Computed values

diamond (carbon), Fe_C center, neutral
functional: DFT-PBEsol
remark: from a small supercell, whose images affect the defect strongly
radial distance R of the 4 nearest C atoms from Fe: 1.73 Å
harmonic iron–carbon stretch constant for the 4 closest carbon atoms: 27.8 eV/Å²